{"compound": "hydroxylated monoclinic ZrO2(-111) surface (4.5 bridging OH/nm²)", "system": "Co atom (in C12H10Co2O6; bonded to 4 C and Co, and to O of the surface) of reacted dicobalt hexacarbonyl tert-butylacetylene (rearranged), coverage 0.75 per nm²", "method": "HSE06 ΔSCF on r2SCAN+rVV10 geometries", "remark": "its lab check passed, but had no case like this; its calibration, in a metal, may not carry over; other products may be lower; less sure for a transition metal in a compound", "Co 2p3/2 BE (vs. E_vac of the adsorbate-free surface, one-point calibration to experiment) [eV]": 786.14}
{"compound": "adsorbate-free Co (0001) facet", "system": "surface Co atom (bonded to 9 Co, and to Ta of the adsorbate; 0.1 Å below the adsorbate-free surface's top heavy atom) beside intact adsorbed TaCl5, coverage 1.19 per nm²", "method": "r2SCAN ΔSCF on r2SCAN+rVV10 geometries", "remark": "its lab check passed, but had no case like this; its calibration, in a metal, may not carry over; about the mean of a spin-split line", "Co 2p3/2 BE (vs. EF, one-point calibration to experiment) [eV]": 778.49}
{"compound": "clean Si-Co-Si trilayer-terminated CoSi2(111)", "system": "surface Co atom (bonded to 7 Si, and to Ti of the adsorbate; 0.6 Å below the adsorbate-free surface's top heavy atom) beside reacted TiI4 (split into I3Ti (on Co and Si) and I (on Co and Si)), coverage 0.91 per nm²", "method": "RPBE ΔSCF on r2SCAN+rVV10 geometries", "remark": "its lab check passed, but had no case like this; its calibration, in a metal, may not carry over; other products may be lower", "Co 2p3/2 BE (vs. EF, one-point calibration to experiment) [eV]": 778.48}